hcp Al (P63/mmc), Li substituting for Al, 1 in 36; PET-OMat-S (machine-learned potential); energy of substitution: -0.30 eV
LiSb3O8 (P21/c), Pd_Li defect, 1 in every 4 substituted; r²SCAN+D3(BJ)-ATM; energy of substitution: 5.20 eV